Computed values

| formula | system | theory | remark | Fermi contact term for ⁶⁹Ga [MHz] | b(⁶⁹Ga) (axial hf term, A∥ = a + 2b) [MHz] |
|---|---|---|---|---|---|
| hexagonal gallium nitride | W incorporated on the Ga sublattice, charge +1, spin 1, about C3v symmetry, nucleus: Ga with 4 N at 1.93 to 1.99 Å, 3.16 Å from the atom with the most spin, mean of 3 alike | DD-PBE0 on HSE06 geometries | the isotropic part lacks core polarization | 67.6 | 2.80 |